Heusler HfRu$_{2}$Sn was studied in optPBE-vdW, where its near-Fermi-level density of states (DOS, window half-width ≈ 0.2 eV) equals 0.124 states/eV per atom. Within GGA-PBEsol, KScSeTe (space group #160) is found to have a cell volume per atom of 28.1 Å³ per atom. ordered BaAuAgSn$_{0.5}$Ge$_{1.5}$ (space group #5) was studied in r²SCAN, where its heat of formation equals -0.47 eV/atom. Within PET-OMat-S+D3(BJ) (machine-learned potential), Na$_{5}$CuSb$_{2}$ (sodium copper antimonide) (space group #166) (remark: without LO-TO splitting) is found to have a top zone-centre optical mode of 263 cm-1. HfPdCoSi$_{2}$ (hafnium palladium cobalt silicide) (space group #119) was studied in GGA-PBEsol, where its near-Fermi-level density of states (DOS, window half-width ≈ 0.2 eV) equals 0.601 states/eV per atom, its polycrystalline shear modulus in the Voigt-Reuss-Hill approximation equals 82.83 GPa, its polycrystalline Young's modulus (Hill) equals 217.2 GPa, its single-crystal elastic constant C11 equals 262.9 GPa, its single-crystal elastic constant C12 equals 142.4 GPa and its single-crystal elastic constant C13 equals 149.1 GPa. the Y-Cu-Pd compound Y$_{2}$CuPd (space group #225) was studied in vdW-DF3-opt2, where its cell volume per atom equals 20.7 Å³ per atom. Within r²SCAN+SOC, LaScCS (space group #160) is found to have a cell volume per atom of 19.2 Å³ per atom. ordered Mg$_{0.5}$Cd$_{0.25}$Zn$_{0.25}$O (space group #156) was studied in GGA-PBEsol, where its heat of formation equals -1.92 eV/atom.